transition-state theory on RPBE with r²SCAN+rVV10's prefactor predicts that a single Mo adatom on the Ru(0001) surface alloy with 25 at.% Ir in the outermost layer (remark: not checked against measurements; the added element's arrangement is assumed) has a jump rate per path along the easiest diffusion direction at 25 °C of 130 s⁻¹, a jump rate per path along the easiest diffusion direction at 100 °C of 16000 s⁻¹, a jump rate per path along the easiest diffusion direction at 250 °C of 3.7e+06 s⁻¹ and a jump rate per path along the easiest diffusion direction at 400 °C of 7.7e+07 s⁻¹.

transition-state theory on PBEsol with r²SCAN+rVV10's prefactor gives a single Mo adatom on one pseudomorphic layer of Zn grown on Cu(100) (remark: not checked against measurements; the adatom is metastable, as it's lower once it enters or rearranges the surface; the adatom is partly embedded, or the surface buckles under it; the added element's arrangement is assumed) a jump rate per path along the easiest diffusion direction at 25 °C of 170000 s⁻¹, a jump rate per path along the easiest diffusion direction at 100 °C of 4.5e+06 s⁻¹, a jump rate per path along the easiest diffusion direction at 250 °C of 1.9e+08 s⁻¹ and a jump rate per path along the easiest diffusion direction at 400 °C of 1.5e+09 s⁻¹.

transition-state theory on PBEsol with r²SCAN+rVV10's prefactor predicts that a single Cu adatom on W(110) with Zr in a quarter of its top layer (remark: not checked against measurements; the added element's arrangement is assumed) has a jump rate per path along the easiest diffusion direction at 25 °C of 0.32 s⁻¹, a jump rate per path along the easiest diffusion direction at 100 °C of 130 s⁻¹, a jump rate per path along the easiest diffusion direction at 250 °C of 130000 s⁻¹ and a jump rate per path along the easiest diffusion direction at 400 °C of 5.9e+06 s⁻¹.

transition-state theory on RPBE with r²SCAN+rVV10's prefactor predicts that a single tungsten adatom on molybdenum (110) subjected to 1.5% in-plane biaxial compression (remark: not checked against measurements) has a jump rate per path along the easiest diffusion direction at 25 °C of 7.3 s⁻¹, a jump rate per path along the easiest diffusion direction at 100 °C of 1400 s⁻¹, a jump rate per path along the easiest diffusion direction at 250 °C of 550000 s⁻¹ and a jump rate per path along the easiest diffusion direction at 400 °C of 1.5e+07 s⁻¹.

transition-state theory on PBEsol with r²SCAN+rVV10's prefactor predicts that a single C adatom on Ta(110) (remark: the same calculation in r2SCAN+rVV10 missed its lab check on barriers; the saddle lies beneath the surface) has a jump rate per path along the easiest diffusion direction at 25 °C of 1.2e-15 s⁻¹, a jump rate per path along the easiest diffusion direction at 100 °C of 5e-10 s⁻¹, a jump rate per path along the easiest diffusion direction at 250 °C of 0.0013 s⁻¹ and a jump rate per path along the easiest diffusion direction at 400 °C of 4.7 s⁻¹.

transition-state theory on r²SCAN+rVV10 predicts that an isolated Pd adatom on the bare GaN(10-10) surface (remark: this method missed its lab check on barriers) has a jump rate per path along the easiest diffusion direction at 25 °C of 38000 s⁻¹, a jump rate per path along the easiest diffusion direction at 100 °C of 1.4e+06 s⁻¹, a jump rate per path along the easiest diffusion direction at 250 °C of 8.1e+07 s⁻¹ and a jump rate per path along the easiest diffusion direction at 400 °C of 7.8e+08 s⁻¹.

transition-state theory on RPBE gives a single Cu adatom on the Co(0001) surface alloy with 25 at.% Ir in the outermost layer (remark: not checked against measurements; the added element's arrangement is assumed; only a scale, as the barrier is under 3 kT) a jump rate per path along the easiest diffusion direction at 100 °C of 1.3e+11 s⁻¹, a jump rate per path along the easiest diffusion direction at 250 °C of 2.7e+11 s⁻¹ and a jump rate per path along the easiest diffusion direction at 400 °C of 4e+11 s⁻¹.

transition-state theory on RPBE with r²SCAN+rVV10's prefactor predicts that B/Ir(111) (single adatom) (remark: the same calculation in r2SCAN+rVV10 missed its lab check on barriers) has a jump rate per path along the easiest diffusion direction at 25 °C of 2000 s⁻¹, a jump rate per path along the easiest diffusion direction at 100 °C of 180000 s⁻¹, a jump rate per path along the easiest diffusion direction at 250 °C of 3e+07 s⁻¹ and a jump rate per path along the easiest diffusion direction at 400 °C of 5.2e+08 s⁻¹.